{"formula": "hexagonal Li3LaPd2 (11-20) surface", "sg": "P6/mmm", "xc": "r2SCAN meta-GGA", "γ_surf [J m-2]": 0.81}